First-principles data

| Compound | Symmetry | Case | Method | Remark | Result |
|---|---|---|---|---|---|
| CN₂Ti₃ (100) | #129 | d_slab = 6.0 Å | HSE12s | - | calculated energy gap 0.00 eV |
| AlTi₃Zn (110) | #63 | d_slab = 7.6 Å | LDA | - | DOS within ~0.2 eV of E_F 1.194 states/eV per atom |
| As4Se3O4 | Amm2 | - | LDA | - | DOS within ~0.4 eV of E_F 0.095 states/eV per atom |
| ordered In₀.₈₇₅Al₀.₁₂₅P₀.₂₅Sb₀.₇₅ | #6 | Hf at the In position (Hf_In) (site 3 of 7), substituted fraction x = 1/14 | HSE06 | doubtful: it includes the strain energy of another functional's geometry | ΔE_sub 0.83 eV |
| Nb₃Rh | #223 | - | MACE-MPA-0 (machine-learned potential) | - | formation enthalpy -0.30 eV atom⁻¹ |
| BiClSe | #62 | - | r2SCAN | - | conduction-band effective mass 0.42 m_0 |
| Hf2NbC3 | I4/mmm | (001) surface, 20.4 Å film | HSE06 | - | workfunction 3.50 eV |
| PdPt₂Sb₂ (112̄0) | #166 | d_slab = 8.0 Å | r2SCAN | - | average nearest-neighbour interatomic distance 2.601 Å; z_max − z_min of the slab's atomic positions 6.295 Å; closest atom–atom distance 2.564 Å |